Simulation summary

Q: What does MACE-MPA-0 (machine-learned potential) give for Mo2AlSb3 in P-4m2 (remark: doubtful: the cell is unstable against strain in DFT)?
A: The compression modulus is 139 GPa.